formula & symmetry & functional & result \\
\hline
Mg2Hf2SnO8 & C2/m & DFT-HSE06 & density 6.627 g cm⁻³; mean nearest-neighbour distance 2.035 Å; lattice parameter along the a axis 9.982 Å; unit-cell edge length b 6.197 Å; unit cell dimension c 5.361 Å; β (conventional cell) 99.70 deg \\
monoclinic Rb$_2$K$_2$AgAuAs$_2$ & Pm & DFT-HSE06 & density 4.571 g cm⁻³; mean nearest-neighbour distance 3.002 Å; lattice parameter along the a axis 6.489 Å; unit-cell edge length b 12.57 Å; unit cell dimension c 6.494 Å; β (conventional cell) 105.1 deg \\
tetragonal Zr-Hf-Co compound ZrHf$_4$Co & P4/mmm & DFT-r2SCAN & density 11.92 g cm⁻³; mean nearest-neighbour distance 2.920 Å; lattice parameter along the a axis 3.170 Å; unit cell dimension c 11.98 Å; ⟨d$_{NN}$⟩ (Hf site, 13-fold coordination) 3.101 Å \\
rhombohedral Ga$_4$Si$_3$GeO$_{14}$ & R-3m & DFT-HSE06 & density 5.574 g cm⁻³; mean nearest-neighbour distance 1.841 Å; lattice parameter along the a axis 6.309 Å; unit cell dimension c 17.11 Å; average first-shell bond length around the Ga site 2.221 Å \\